Calculated properties

transition-state theory on r2SCAN+rVV10 gives the etch step (*Si)3Si(NH2) + HF(g) → (*Si)2SiF(NH2) + *SiH (HF breaking the Si-Si back bond) on H/Si(111) at a coverage of one H on every top-layer Si atom (1.15 nm² cell) (remark: this method missed its lab check on barriers) a log₁₀[r(1 Torr, 25 °C)/s⁻¹] for reaction from the gas phase (r per free site) of -20.0, a log₁₀[r(1 Torr, 250 °C)/s⁻¹] for reaction from the gas phase (r per free site) of -10.4, a log₁₀[r(1 Torr, 600 °C)/s⁻¹] for reaction from the gas phase (r per free site) of -5.2, a log10 of the forward rate constant (s⁻¹) at 25 °C, starting from the adsorbed reactant of -18.3, a log10 of the forward rate constant (s⁻¹) at 250 °C, starting from the adsorbed reactant of -5.2 and a log10 of the forward rate constant (s⁻¹) at 600 °C, starting from the adsorbed reactant of 1.9. transition-state theory on RPBE//r2SCAN+rVV10 gives the reaction O-GaMe2* + O3 → O-GaMe(CH2-OOOH)* (oxidant's insertion; following O-H* + GaMe3 → O-GaMe2* + CH4; the grafted Ga is bonded to one O and one OH of the surface) on α-cristobalite SiO2(101) with 4.9 single silanols per nm² (1.63 nm² cell) (remark: not checked against measurements; one determinant describes ozone poorly) a log10 of the gas-surface reaction rate in s⁻¹ per free site at a reactant gas pressure of 1 Torr and 100 °C of -10.4, a log10 of the gas-surface reaction rate in s⁻¹ per free site at a reactant gas pressure of 1 Torr and 200 °C of -7.8, a log10 of the gas-surface reaction rate in s⁻¹ per free site at a reactant gas pressure of 1 Torr and 300 °C of -6.1 and a log10 of the gas-surface reaction rate in s⁻¹ per free site at a reactant gas pressure of 1 Torr and 400 °C of -4.8.